Computed values

Calculations on wolframite indium tantalate with r2SCAN meta-GGA yield a shear modulus (Hill average) of 76.27 GPa, a Young's modulus (Hill average) of 201.8 GPa, a Poisson's ratio (Hill average) of 0.323, a longitudinal speed of sound in a polycrystal of 5.956 km/s, a transverse speed of sound in a polycrystal of 3.043 km/s and an elastic Debye temperature of 442.3 K.

With PET-OMat-S (machine-learned potential), we obtain for Hg3CdZn2S3Te3 (space group Cm) a shear modulus (Hill average) of 17.26 GPa, a Young's modulus (Hill average) of 45.70 GPa, a highest zone-centre vibration of the computed cell of 276.3 cm⁻¹, an energy of mixing from CdHgSTe and ZnHgSTe in the R3m structure of -0.668 meV/atom, a Poisson's ratio (Hill average) of 0.324 and a longitudinal speed of sound in a polycrystal of 3.252 km/s.

With PET-MAD-S 1.6 (machine-learned potential), we obtain for Cd2PI (space group R3m) a shear modulus (Hill average) of 10.56 GPa, a Young's modulus (Hill average) of 28.01 GPa, an elastic constant C11 of 63.20 GPa, an elastic constant C12 of 30.75 GPa, an elastic constant C13 of 9.68 GPa and an elastic constant C33 of 34.69 GPa.

Calculations on scandium copper indium oxide (ScCu2InO4) (space group P-3m1) with SevenNet-l3i5+D3(BJ) (machine-learned potential) yield a shear modulus (Hill average) of 37.35 GPa, a Young's modulus (Hill average) of 102.6 GPa, an elastic constant C11 of 173.6 GPa, an elastic constant C12 of 78.72 GPa, an elastic constant C13 of 106.9 GPa and an elastic constant C33 of 372.9 GPa.